When Mo3 Nb1 S3 Se2 Te3 (Pm) (+0.75% uniaxial strain along [100]) is calculated with PBE+D3(BJ), the volume is 21 Å³ per atom.
When In1 N2 Sc1 (P4/mmm) (+1% uniaxial strain along [110]) is calculated with DFT-LDA (remark: doubtful), the electron effective mass is 0.23 electron masses.
We ran DFT (PBEsol) on S1 Se1 Sn1 (C2) and found that its volume is 25 Å³ per atom.
We ran MACE-MPA-0 (machine-learned potential) on Cd5 Hg1 Te6 (P3m1) and found that its volume is 37 Å³ per atom.
When Ge1 S4 Si1 (I-4) (-1% biaxial strain in the (001) plane) is calculated with SevenNet-l3i5 (machine-learned potential), the volume is 24 Å³ per atom.
We ran PBE+D3(BJ) on Au2 Br2 Cl1 Cu1 (P3m1) (remark: doubtful) and found that its density of states within about 0.2 eV of the Fermi level is 0.284 states/eV per atom.
When Fe1 Mn1 Ni9 Pt1 (Amm2) (+2.4% biaxial strain in the (001) plane) is calculated with DFT (PBEsol) (remark: doubtful), the magnetic moment is 1.0 μB per atom.
When C2 Li2 Pt1 (P-3m1) (+1% uniaxial strain along [11-20]) is calculated with r2SCAN meta-GGA, the lattice constant c is 5.188 Å, the density is 5.815 g/cm³, the mean distance to the nearest neighbour is 1.803 Å, the shortest distance from C to its first shell of neighbours is 1.262 Å, the longest distance from C to its first shell of neighbours is 1.262 Å and the mean transverse strain is -0.365 %.
We ran DFT (PBEsol) on S1 Se1 Zn2 (P3m1) and found that its formation energy is -0.7 eV per atom.
We ran GFN1-xTB (tight binding) on wurtzite CuCl (P63mc) (-1% uniaxial strain along [11-20]) and found that its energy relative to the unstrained cell is 0.231 meV/atom and its uniaxial stress, positive in tension is -0.357 GPa.
We ran HSE06@PBE on a freestanding sheet of Ga1 In1 Se2 (+1.6% uniaxial strain along a shortest lattice vector) (remark: doubtful) and found that its ionization energy is 6.3 eV.
When C1 La1 Sc3 (Pm-3m) is calculated with DFT-LDA, the density of states within about 0.2 eV of the Fermi level is 1.264 states/eV per atom.
We ran PET-OMat-S (machine-learned potential) on Fe2 Ni4 Pd1 Pt1 (Amm2) (-1.5% uniaxial strain along [001]) and found that its energy relative to the unstrained cell is 1.193 meV/atom and its uniaxial stress, positive in tension is -2.045 GPa.
When Cu1 O1 Tl1 (Cmme) is calculated with SevenNet-0 (machine-learned potential) (remark: doubtful: it relaxed to a cell whose proportions differ from the given one's by over 8%), the volume is 20 Å³ per atom.
We ran PET-MAD-S 1.6 (machine-learned potential) on Al1 F1 H2 (P4/mmm) (on the lattice of GaH2F) (remark: without LO-TO splitting) and found that its highest zone-center phonon is 1764 cm⁻¹.
When Nb1 Se5 Ta1 (Amm2) (at 0.5 GPa) is calculated with DFT (PBE), the volume is 29 Å³ per atom.